Computed values

| compound | space group | system | method | result |
|---|---|---|---|---|
| Ca<sub>3</sub>O<sub>6</sub>Ta | R-3 | point defect V<sub>O</sub>[0] (site 2 of 2), 40-atom simulation cell | hybrid DFT (HSE06) | density of states within about 0.4 eV of the Fermi level 0.555 states/eV per atom |
| La2Rh4AgSb3 | P-4m2 | Y substituting for La, 1 in 8 | DFT-PBEsol | density of states within about 0.4 eV of the Fermi level 0.610 states/eV per atom |
| Ca<sub>2</sub>IrLa<sub>2</sub> | P2/m | - | DFT (r2SCAN) | density of states within about 0.4 eV of the Fermi level 0.882 states/eV per atom |
| Au<sub>6</sub>CuV | Pmmm | point defect Vac<sub>Au</sub>[0] (site 2 of 4), 32-atom simulation cell | DFT-PBEsol | density of states within about 0.4 eV of the Fermi level 0.697 states/eV per atom; net spin moment of the cell 0.000 μB; largest spin moment on one atom 2.499 μB |